Computed values

free-standing (001) slab of polar orthorhombic (Pca21) ZrO2 with 6 cation layers, polar axis [001], (1×2) slab, 2 OH⁻/H⁺ adsorbed on the positive/negative faces and 1 Zr-site Sn per 53 Å² cell, dopants in the first cation layer of the positively polarized face
functional: r2SCAN+rVV10
remark: not checked against measurements
average ECN of Sn: 4.9
mean distance from Sn to its bonded neighbours: 2.023 angstrom
mean net atomic charge of Sn from Bader analysis: 2.44 e
mean per-bond change in bond vector at large distances from the dopants: 0.00 angstrom